trigonal Au3In3Ni3Pd (space group P3m1), -2.4% isotropic strain within the (0001) plane / DFT-r2SCAN / DOS within ~0.2 eV of E_F 0.481 states/eV per atom / E(ε) − E(0) 14.47 meV atom⁻¹ / avg. in-plane stress (+ = tension) -5.649 GPa
monoclinic CaPd2Si2Sn4Sr (space group C2), lattice fixed to that of SrCaPd2Ga4Si2 / DFT-r2SCAN / DOS within ~0.2 eV of E_F 0.356 states/eV per atom
tetragonal Co3Fe2PtRe4 (space group P4mm) / r2SCAN-L / DOS within ~0.2 eV of E_F 0.907 states/eV per atom / spin polarisation near the Fermi level -11.16 % / largest local spin magnetic moment μ_spin 2.135 μB
Pt8Cu (space group I4/mmm) / SOGGA / DOS within ~0.2 eV of E_F 1.277 states/eV per atom
tetragonal AgAl4Ni3 (space group P-4m2), under uniaxial strain of -0.8% in the [001] direction / DFT-PBEsol / DOS within ~0.2 eV of E_F 0.346 states/eV per atom / E(ε) − E(0) 0.423 meV atom⁻¹ / uniaxial stress σ (positive in tension) -1.196 GPa
hexagonal Al6Ge2Mn (space group P-62m) / DFT-r2SCAN / DOS within ~0.2 eV of E_F 0.290 states/eV per atom / isotropic shear modulus μ (Hill approximation) 51.79 GPa / VRH Young's modulus 131.5 GPa / single-crystal elastic constant C11 175.3 GPa / single-crystal elastic constant C12 75.89 GPa / single-crystal elastic constant C13 56.56 GPa
Pt7Cu (space group Fm-3m), +2% uniaxial strain along [111] / DFT-PBEsol / DOS within ~0.2 eV of E_F 1.233 states/eV per atom / E(ε) − E(0) 4.952 meV atom⁻¹ / uniaxial stress σ (positive in tension) 5.427 GPa
hexagonal Al3Co (space group P6_3/mmc) / DFT-HSE06 / DOS within ~0.2 eV of E_F 0.139 states/eV per atom
In2Ga2AsSb3 (space group P4mm) / DFT-HSE06 / DOS within ~0.2 eV of E_F 0.421 states/eV per atom
tetragonal AlCoNi5 (space group I4mm) / GAM / DOS within ~0.2 eV of E_F 1.272 states/eV per atom / spin polarisation near the Fermi level -72.46 % / largest local spin magnetic moment μ_spin 1.901 μB
tetragonal In3Mn2Ni (space group P4/mmm), +1% isotropic strain within the (110) plane / DFT-r2SCAN / DOS within ~0.2 eV of E_F 0.516 states/eV per atom / spin polarisation near the Fermi level -37.93 % / largest local spin magnetic moment μ_spin 3.576 μB
tetragonal AgF5Rb2 (space group P4/mmm), under uniaxial strain of -0.5% in the [100] direction / DFT (LDA) / DOS within ~0.2 eV of E_F 0.555 states/eV per atom / E(ε) − E(0) -0.002 meV atom⁻¹ / uniaxial stress σ (positive in tension) -0.203 GPa